DFT results

Q: What does rev-vdW-DF2 give for Co2(CO)8 adsorbed on the clean Cu(111) surface (molecularly adsorbed at 1.14 per nm²) (remark: at best metastable, as a reacted form is lower in r2SCAN+rVV10)?
A: The d_min(C_ads-Cu_surf) is 2.00 Å.